{"formula": "BeZn2O3", "sg": "#44", "xc": "r2SCAN", "average volume per atom [Å³ per atom]": 9.9}
{"formula": "ordered In0.2Al0.8Sb", "sg": "#82", "xc": "PET-OMAD-S (machine-learned potential)", "compression modulus [GPa]": 49}
{"formula": "paramontroseite VO2", "case": "-2% biaxial strain in the (001) plane", "xc": "PBEsol+U", "net magnetization [μ_B/atom]": 0.33}
{"formula": "BeHgMgSe3", "sg": "#44", "xc": "r2SCAN", "E_form [eV atom⁻¹]": -0.81}
{"formula": "TaIrSn", "sg": "F-43m", "xc": "LDA", "remark": "doubtful: it includes the strain energy of another functional's geometry", "E_form [eV atom⁻¹]": -0.50}
{"formula": "LiTlGeF6", "sg": "#149", "xc": "LC-ωPBE", "calculated band gap [eV]": 11.47}
{"formula": "IrO2", "sg": "P42/mnm", "xc": "HISS+SOC", "density of states within about 0.2 eV of the Fermi energy [states/eV per atom]": 0.168}
{"formula": "W2P3", "sg": "#194", "xc": "rVV10", "remark": "without LO-TO splitting", "highest optical phonon frequency at Γ [1/cm]": 378}